{"formula": "fluorine-functionalized amorphous HfO₂ at a coverage of 6.7 F/nm²", "case": "reaction F* + Hf(MeCp)2Me(OMe) → OMe* + Hf(MeCp)2MeF (Hf(MeCp)2Me(OMe) = methoxo(methyl)bis(methylcyclopentadienyl)hafnium), surface cell area 1.19 nm²", "xc": "r²SCAN+rVV10", "remark": "one patch of a glass that a learned potential made; the saddle may be that of another motion; the slab has a lower form", "Hf–F separation at the saddle point for the bond that forms [Å]": 2.04, "O–Hf separation at the saddle point for the bond that forms [Å]": 2.01, "Hf–O separation at the saddle point for the bond that breaks [Å]": 3.19, "F–Hf separation at the saddle point for the bond that breaks [Å]": 2.10, "lower limit of the transition-state imaginary frequency [1/cm]": 27, "ZPE correction to the transition-state energy, relative to the separated reactants [eV]": 0.08}
{"formula": "fluorine-functionalized amorphous Al₂O₃ at a coverage of 7.2 F/nm²", "case": "reaction F* + Hf(MeCp)2Me(OMe) → Me* + Hf(MeCp)2F(OMe) (Hf(MeCp)2Me(OMe) = methoxo(methyl)bis(methylcyclopentadienyl)hafnium), surface cell area 2.22 nm²", "xc": "r²SCAN+rVV10", "remark": "an unconfirmed saddle; one patch of a glass that a learned potential made; the slab has a lower form", "Hf–F separation at the saddle point for the bond that forms [Å]": 2.70, "C–Al separation at the saddle point for the bond that forms [Å]": 2.00, "Hf–C separation at the saddle point for the bond that breaks [Å]": 2.72, "lower limit of the transition-state imaginary frequency [1/cm]": 34}